crystal & system & method & remark & result \\
\hline
pristine anatase TiO$_{2}$(101) & ordered monolayer of the phosphonic acid C11H26NO3P (R-PO(OH)2 → RPO3H* + H*, R = 11-aminoundecyl, H* on a surface anion), 3.45 molecules per square nanometre, with 2 in the computational cell & optB88-vdW on rev-vdW-DF2 geometries & not checked against measurements & ΔE$_{rxn}$ per molecule (vs uncoated surface + gas, negative if favourable) -3.60 eV \\
Ti-O bond breaking by acid hydrolysis (H$_{3}$O⁺, aqueous) in the Ti(OH)$_{3}$-OTi(OH)$_{3}$ cluster model of TiO$_{2}$ & hydrolysis, 1 extra explicit water, 1 M etchant & ωB97M-V/C-PCM//B3LYP-D4 & this method missed its lab check; the metal has fewer neighbors than in many solids, so may react far more easily than its film; the metal may hold too few waters; with so few waters the barrier may be far off; ωB97M-V's barriers on metals are below measured ones; forms with a further bridge, which can be much lower, were left out & effective activation Gibbs energy at 25 °C (maximum rise above the lowest preceding minimum, reactants included) 68.2 kJ/mol; log10 of the reaction rate per bond in 1/s from the Eyring equation at 25 °C with 1 M etchant 0.8 \\